DFT results

tetragonal ErVO4 (erbium orthovanadate) (space group #88), (211) facet
functional: r2SCAN+rVV10
surface energy: 1.3 J/m²

cubic AlSbTi6 (space group #200), (321) facet
functional: r²SCAN
surface energy: 1.8 J/m²

trigonal GaGeMo (space group #153), (20-21) facet
functional: r²SCAN
surface energy: 1.9 J/m²

alpha-BiLi, (110) facet
functional: r²SCAN
surface energy: 0.3 J/m²